Computed values

With DFT (PBEsol), we obtain for Mo substituting for Sb in double perovskite Ba2YSbO6 (Fm-3m) (1 in 4) a net spin magnetization integrated over the cell of 1 Bohr magnetons and a maximum site-projected spin moment of 0.541 Bohr magnetons. With r2SCAN meta-GGA, we obtain for a neutral missing Mg atom (V_Mg) in orthorhombic CsRbMgSn (Amm2, no. 38) (periodic cell with 32 atoms) a net spin magnetization integrated over the cell of 2 Bohr magnetons and a maximum site-projected spin moment of 0.310 Bohr magnetons. Calculations on neutral antisite N on the S sublattice (N_S) in cubic Li9NS3 (Pm-3m, no. 221) (periodic cell with 52 atoms) with WC yield a net spin magnetization integrated over the cell of 1 Bohr magnetons and a maximum site-projected spin moment of 0.212 Bohr magnetons. With vdW-DF, we obtain for a neutral F interstitial in K2Li3Br5 (C2/m) (30-atom cell) a net spin magnetization integrated over the cell of 1 Bohr magnetons and a maximum site-projected spin moment of 0.413 Bohr magnetons. With DFT (PBEsol), we obtain for In substituting for Pt in L12 Fe3Pt (Pm-3m) (1 in 8) (remark: doubtful) a net spin magnetization integrated over the cell of 62.83 Bohr magnetons. Calculations on a neutral Ti-on-Na antisite in Na2TiF6 (P-31m) (27-atom cell) with PBEsol+SOC yield a net spin magnetization integrated over the cell of 2.999 Bohr magnetons, a maximum site-projected spin moment of 1.041 Bohr magnetons and a max. abs. orbital moment on a single atom of 0.039 Bohr magnetons. With DFT (PBEsol), we obtain for a neutral missing S atom (V_S) (site 1 of 3) in trigonal ordered CsYS1.5Te0.5 (P3m1, no. 156) (periodic cell with 32 atoms) (remark: doubtful) a net spin magnetization integrated over the cell of 0.444 Bohr magnetons and a maximum site-projected spin moment of 0.022 Bohr magnetons. With DFT (PBEsol), we obtain for a neutral missing Sb atom (V_Sb) (site 1 of 5) in monoclinic Ga2Al4AsSb5 (C2, no. 5) (periodic cell with 36 atoms) (remark: doubtful: the moment doesn't fit the electron count, so bands are partly filled on this k-mesh) a net spin magnetization integrated over the cell of 0.822 Bohr magnetons and a maximum site-projected spin moment of 0.077 Bohr magnetons. Calculations on a neutral F vacancy (next to 2 Mg) in Na2MgAlF7 (Imma) (44-atom cell) with r2SCAN meta-GGA yield a net spin magnetization integrated over the cell of 1 Bohr magnetons and a maximum site-projected spin moment of 0.029 Bohr magnetons. Calculations on a Cu-on-Si substitution (Cu_Si) in tetragonal CdSiP2 (I-42d, no. 122) (site fraction 1/10) with r2SCAN meta-GGA (remark: doubtful: the moment doesn't fit the electron count, so bands are partly filled on this k-mesh) yield a net spin magnetization integrated over the cell of 0.750 Bohr magnetons and a maximum site-projected spin moment of 0.117 Bohr magnetons. Calculations on an Al-on-Ge substitution (Al_Ge) (site 1 of 2) in monoclinic ordered Zr0.5Ti0.5GeO4 (P2, no. 3) (site fraction 1/4) with r2SCAN meta-GGA yield a net spin magnetization integrated over the cell of 1 Bohr magnetons and a maximum site-projected spin moment of 0.118 Bohr magnetons. With DFT-LDA, we obtain for a Br-on-Se substitution (Br_Se) in a sheet of NiSe2 (5.56% Br doping) a net spin magnetization integrated over the cell of 0.999 Bohr magnetons and a maximum site-projected spin moment of 0.182 Bohr magnetons. With r2SCAN+SOC, we obtain for a neutral missing Yb atom (V_Yb) in cubic YbRh2 (Fd-3m, no. 227) (periodic cell with 24 atoms) (remark: doubtful; 4f moments left out) a net spin magnetization integrated over the cell of 2.706 Bohr magnetons. Calculations on a substitutional Be atom (Be_B) (6-fold site) in alpha-B (R-3m, no. 166) (site fraction 1/48) with DFT-LDA (remark: doubtful: the moment doesn't fit the electron count, so bands are partly filled on this k-mesh) yield a net spin magnetization integrated over the cell of 0.884 Bohr magnetons and a maximum site-projected spin moment of 0.090 Bohr magnetons. With r2SCAN meta-GGA, we obtain for F substituting for O (next to 1 Ta) in Ta2VO6 (C2/m) (1 in 24) a net spin magnetization integrated over the cell of 13 Bohr magnetons and a maximum site-projected spin moment of 2.387 Bohr magnetons. Calculations on orthorhombic MnAl2 (Cmcm, no. 63) with HSE06 hybrid DFT yield a net spin magnetization integrated over the cell of 34.51 Bohr magnetons and a maximum site-projected spin moment of 3.411 Bohr magnetons. With DFT (PBEsol), we obtain for a N-on-O substitution (N_O) in rhombohedral Na2LaO6I (R-3, no. 148) (site fraction 1/18) a net spin magnetization integrated over the cell of 1 Bohr magnetons and a maximum site-projected spin moment of 0.630 Bohr magnetons. With mBJ, we obtain for a Sb-on-Cr substitution (Sb_Cr) in cubic WMo2Cr (F-43m, no. 216) (site fraction 1/8) (remark: doubtful) a net spin magnetization integrated over the cell of 0.000 Bohr magnetons and a maximum site-projected spin moment of 0.001 Bohr magnetons. Calculations on a Bi-on-Li substitution (Bi_Li) in LiNbO3-type LiTaO3 (12.5% Bi doping) with r2SCAN+D3(BJ)-ATM (remark: doubtful: the moment doesn't fit the electron count, so bands are partly filled on this k-mesh) yield a net spin magnetization integrated over the cell of 0.656 Bohr magnetons and a maximum site-projected spin moment of 0.060 Bohr magnetons. With vdW-DF2, we obtain for an I-on-Se substitution (I_Se) (3-fold site) in orthorhombic Sr2GeSe4 (Ama2, no. 40) (site fraction 1/16) a net spin magnetization integrated over the cell of 0.996 Bohr magnetons and a maximum site-projected spin moment of 0.258 Bohr magnetons. With AM05, we obtain for a neutral Cd vacancy (site 2 of 2) in Mg3Cd2Zn3O8 (Pm) (32-atom cell) a net spin magnetization integrated over the cell of 2.001 Bohr magnetons and a maximum site-projected spin moment of 0.475 Bohr magnetons. With BEEF-vdW, we obtain for Pb substituting for In (site 1 of 4) in In2Ga2P3As (Pm) (1 in 8) (remark: doubtful) a net spin magnetization integrated over the cell of 0.190 Bohr magnetons and a maximum site-projected spin moment of 0.026 Bohr magnetons. Calculations on a neutral O vacancy (next to 1 Te and 2 V) in NiTe2V2O10 (P-1) (30-atom cell) with MS1 yield a net spin magnetization integrated over the cell of 4 Bohr magnetons and a maximum site-projected spin moment of 1.638 Bohr magnetons. Calculations on an I-on-Se substitution (I_Se) (next to 3 Cr and 1 Mn) in rhombohedral Mn2Cr3AlSe8 (R-3m, no. 166) (site fraction 1/16) with DFT (PBEsol) (remark: doubtful: the moment doesn't fit the electron count, so bands are partly filled on this k-mesh) yield a net spin magnetization integrated over the cell of 37.66 Bohr magnetons and a maximum site-projected spin moment of 4.119 Bohr magnetons.